Calculations on a neutral C monovacancy (site 2 of 3) in C5Hf8N3 in R-3m, no. 166 (supercell of 32 atoms) with HISS yield a N(E) within ~0.4 eV of E_F of 0.177 states/eV per atom.
Calculations on Zr4Au4AlGa3 in P-43m with MACE-MPA-0 (machine-learned potential) yield a Hill shear modulus of 36.78 GPa, a VRH-averaged elastic modulus E of 99.13 GPa, an elastic constant C11 of 152.1 GPa, an elastic constant C12 of 86.78 GPa, an elastic constant C44 of 39.82 GPa and a Poisson's ratio from the Hill-averaged bulk and shear moduli of 0.348.
Calculations on a Re-for-Al substitution (4-fold site) in θ-Al2O3 in C2/m, no. 12 (x_Re = 4.17%) with DFT-HSE06 yield a calculated largest eigenvalue gap in the neighborhood of the Fermi level of 3.043 eV, a calculated electronic gap between occupied and empty levels of 3.043 eV, a net spin magnetic moment per cell of 2 Bohr magnetons and a maximum atom-resolved spin moment of 1.093 Bohr magnetons. In the lab, undoped Al2O3 (θ, C2/m) shows a band gap of 7.4 eV.
With DD-PBE0, we obtain for AsBiCa2O6 in Cmc2_1, no. 36 a calculated largest eigenvalue gap in the neighborhood of the Fermi level of 5.547 eV and a calculated electronic gap between occupied and empty levels of 5.547 eV.